Calculations on an In atom (bonded to 5 O; to 6 O without the defect; 2.59 Å from the defect) at an O vacancy (charge 0; the missing O was bonded to 2 In and 1 Ga; nearest metals Ga at 1.6 Å, In at 2.0 Å, In at 2.6 Å, In at 3.1 Å and In at 3.4 Å) in In-Ga-O in the amorphous phase (In:Ga at. ratio 2:1) with r2SCAN meta-GGA (remark: such values missed their lab check, which had only other elements; a learned potential made the glass; the sign means little, as η is near 1) yield a quadrupole coupling C_Q of ¹¹⁵In of 176 MHz and a field-gradient asymmetry η of 0.96.